Calculated properties

According to HSE06 (partly with r²SCAN force constants) + T-matrix and Boltzmann transport, a substitutional nickel impurity at the gallium site in beta-Ga2O3 (space group C2/m) (octahedral Ga site, charge -1, 2 unpaired electrons, no free-carrier scattering, 1e20 defects/cm³) (remark: the same calculation in r2SCAN missed its lab check on dopants that give free carriers; leaves out scattering by the defect's spin or reorientation; the longest shear waves are probably too slow) has a mean phonon-defect scattering rate τ⁻¹ at 1 THz from the mass perturbation VM alone of 0.0020 ns⁻¹.
According to r²SCAN + T-matrix and Boltzmann transport, a substitutional aluminum impurity at the carbon site in β-SiC (charge +3, 2 unpaired electrons, Al relaxed off the site, like an interstitial beside a vacancy, no free-carrier scattering, 1e20 defects/cm³) (remark: this method missed its lab check on dopants that give free carriers; leaves out scattering by the defect's spin or reorientation) has a mean phonon-defect scattering rate τ⁻¹ at 2 THz from the mass perturbation VM alone of 0.019 ns⁻¹, a mean phonon-defect scattering rate τ⁻¹ at 3 THz from the mass perturbation VM alone of 0.10 ns⁻¹, a mean phonon-defect scattering rate τ⁻¹ at 4 THz from the mass perturbation VM alone of 0.38 ns⁻¹, a mean phonon-defect scattering rate τ⁻¹ at 6 THz from the mass perturbation VM alone of 2.7 ns⁻¹, a mean phonon-defect scattering rate τ⁻¹ at 8 THz from the mass perturbation VM alone of 15 ns⁻¹ and a mean phonon-defect scattering rate τ⁻¹ at 12 THz from the mass perturbation VM alone of 11 ns⁻¹.